{"compound": "m-HfO2 (001) slab in vacuum (P21/c, 2 cation layers)", "system": "2 H2O adsorbed on each surface per 26 Å² cell", "method": "LDA on r²SCAN+rVV10 geometries", "remark": "not checked against measurements; sensitive to the arrangement of H", "vacuum-level difference ΔE_vac between the two sides (absolute value) [eV]": 0.00}
{"compound": "unsupported (211) nanosheet comprising 5 cationic layers of antipolar Pbca-Hf0.5Zr0.5O2", "system": "indexed with a = 10.0 Å, b = 5.2 Å, c = 5.1 Å, alternating Hf/Zr layers, coverage of 8 H2O per 90 Å² surface cell on each side", "method": "r²SCAN+rVV10", "remark": "not checked against measurements; some molecules are loosely bound and turn easily; sensitive to the arrangement of H", "vacuum-level difference ΔE_vac between the two sides (absolute value) [eV]": 0.23}
{"compound": "m-ZrO2 (-111) slab in vacuum (P21/c, 5 cation layers)", "system": "4 H2O adsorbed on each surface per 44 Å² cell", "method": "LDA on r²SCAN+rVV10 geometries", "remark": "not checked against measurements; some molecules are loosely bound and turn easily; sensitive to the arrangement of H", "vacuum-level difference ΔE_vac between the two sides (absolute value) [eV]": 0.00}